Calculated properties

compound; case; functional; rise of the SiH3 (at 12.38 fs) [Å]; rise of the SiH3 (at 22.9 fs) [Å]; rise of the SiH3 (at 38.3 fs) [Å]; rise of the SiH3 (at 60.3 fs) [Å]; rise of the SiH3 (at 93.3 fs) [Å]
initially bare Si(111), with adatoms and rest atoms (2×2), then modified (added H: 15.6 per nm²); recoil ejection of SiH3 from the surface, 3.928 eV center-of-mass recoil of SiH3 along the outward normal, with its Si atom 0.73 Å below the highest atom and 1 Si-Si bond to the substrate, cell area 1.54 nm², T = 0 K, one trajectory; r2SCAN molecular dynamics; 0.58; 1.01; 1.51; 2.01; 2.51